Calculated properties

Calculations on Bi incorporated on the Sb sublattice in LaMg8Sb6 (R-3, #148) (1 of 12 replaced) with DFT-HSE06 (remark: doubtful: it includes the strain energy of another functional's geometry) yield a substitution energy E_sub of 0.4 eV. Calculations on C substituting for S in Hf2S (P63/mmc) (1 in 8) with DFT-PBEsol yield a substitution energy E_sub of 2.7 eV. With DFT-HSE06, we obtain for Zn incorporated on the Si sublattice (next to 3 Co, 5 Sc and 1 Si) in Co2Sc3Si3 (Cmcm, #63) (1 of 18 replaced) a substitution energy E_sub of 1.7 eV. With DFT-r2SCAN, we obtain for Zn substituting for Al in Sc6Al2CO (Fm-3m) (1 in 8) a substitution energy E_sub of 0.4 eV.